Calculated properties

r²SCAN+rVV10 run on hydroxylated wurtzite ZnO(0001), with 5.6 bridging OH per nm², reaction O-H* + Hf(NEtMe)4 → O-Hf(NEtMe)3* + HNEtMe (first ligand exchange), 1.08 nm² cell (remark: crowded by its periodic images; other bonds change too; the polar slab has an unscreened field) finished: Bader charge of the reacting H atom at the transition state = 0.56 e, Bader charge of the reacting Hf atom at the transition state = 2.60 e, Bader charge of the reacting N atom at the transition state = -1.22 e
r²SCAN+rVV10 run on α-cristobalite SiO2(101) with 4.9 single silanols per nm², band of the Si-O stretch of OH bonded to Si (mixed with the bend of OH bonded to Si; motion of the slab's own bonds; the lower in wavenumber of 2 such; 7 modes per cell), 1.6 nm² cell (remark: not checked against measurements) finished: infrared intensity (per cell, field normal to the surface) = 21 km/mol
optB88-vdW run on α-rhombohedral B finished: change in relaxed volume from rev-vdW-DF2's = 0.4 %
r²SCAN+rVV10 run on Si(111), with one F on each top Si atom, etch step (*Si)3SiF + HCl(g) → (*Si)2SiClF + *SiH (HCl breaking the Si-Si back bond), 1.15 nm² cell (remark: its k-points omit Γ, so the gap may be too wide) finished: highest occupied level of the slab (before the step, relative to vacuum) = -6.83 eV, lowest unoccupied level of the slab (before the step, relative to vacuum) = -5.54 eV
r²SCAN + transition-state theory with a kT/h prefactor run on near-interfacial V_O in an amorphous HfO2/InGaZnO4 bilayer, both layers amorphous, 0.1 Å into the amorphous InGaZnO4 from interface 2, total charge +2, reaction: H in the O vacancy + H on a nearby anion → the vacancy + H2 (remark: one path at one site in one model; the reactants have a lower arrangement; not checked against measurements) finished: log10 of the zero-point-corrected forward rate per second (at 125 °C) = 5.6, log10 of the zero-point-corrected forward rate per second (at 400 °C) = 8.8
optB88-vdW//rev-vdW-DF2 run on Ru(acac)2* + H* → Ru(acac)* + Hacac* on Ru(0001), Hacac: acetylacetone (enol), acac: acetylacetonate (remark: the same calculation in rev-vdW-DF2 missed its lab check; the saddle is only one stage's, and another may be higher; DFT didn't follow the whole path) finished: activation barrier from the separately adsorbed reactants = 1.80 eV
transition-state theory on rev-vdW-DF2//r²SCAN+rVV10 run on non-crystalline TiO2 with 4.1 surface OH groups per square nanometer, reaction O-[C5H13O2Si]* + MoCl5 → O-MoCl4* + [C5H13O2Si]Cl* at a full inhibitor layer of trimethoxy(propyl)silane (bound by Si(nPr)(OMe)3 + H* → SiC5H13O2* + CH4O; 2.0 per nm²), less one molecule per cell,, 1.46 nm² cell, gas at 10 Pa (remark: not checked against measurements; from a constrained structure, not a true saddle; one patch of a glass that a learned potential made; the product can fall back, so it assumes a further step that takes 1 s; the true top may be higher; with estimated vibrations) finished: log10 of the net rate per site in s⁻¹, ignoring competing reactions (250 °C) = -3.5, log10 of the net rate per site in s⁻¹, ignoring competing reactions (400 °C) = -5.8, log10 of the net rate per site in s⁻¹, ignoring competing reactions (550 °C) = -7.3
r²SCAN+rVV10 run on P21/c Hf0.5Zr0.5O2 with N substituting on 9.38% of anion sites, charge-balanced by O vacancies at 4.69% site concentration, stress-free, one quasi-random Hf16Zr16O55N6 cell (remark: not checked against measurements) finished: Hill bulk modulus = 209 GPa, Hill shear modulus = 93 GPa
HSE06 on r²SCAN geometries run on amorphous In-Ga-Zn oxide (In:Ga:Zn = 2:3:1), Ga atom (bonded to 5 O; 3.56 Å from the defect) at an O vacancy holding one H (charge +1; as H on metal; the missing O was bonded to 1 In and 2 Ga; nearest metals Ga at 1.8 Å, In at 2.2 Å, Ga at 2.9 Å, Ga at 3.4 Å and Ga at 3.6 Å) (remark: such values missed their lab check; a learned potential made the glass; includes a lasting rearrangement of the glass) finished: quadrupole coupling C_Q of ⁷¹Ga = 11.0 MHz
PBE0-D3(BJ)//ωB97X-D3(BJ) run on reaction HNO3(g) + e⁻ → NO3(g) + H⁻(g), parent molecule: nitric acid (remark: not checked against measurements) finished: thermochemical threshold energy at 0 K = 3.58 eV
r²SCAN ΔSCF on r²SCAN+rVV10 geometries run on clean RuAl(110) surface, surface Ru atom (bonded to H, 6 Al and 4 Ru; level with the adsorbate-free surface's top heavy atom; one of 2 alike) beside intact adsorbed ZrCp(NMe2)3, coverage 1.00 per nm² (remark: its lab check passed, but had no case like this) finished: core-level Ru 3d5/2 binding-energy shift (relative to the substrate's own line) = -0.14 eV, initial-state part of the Ru 3d5/2 shift (relative to the substrate's own line) = -0.05 eV, final-state (screening) part of the Ru 3d5/2 shift (relative to the substrate's own line) = -0.09 eV
optB88-vdW//rev-vdW-DF2 run on H2O* → OH* + H* on the Si-terminated NbSi2(10-12) surface (remark: not checked against measurements) finished: reaction energy (each species adsorbed separately) = -1.25 eV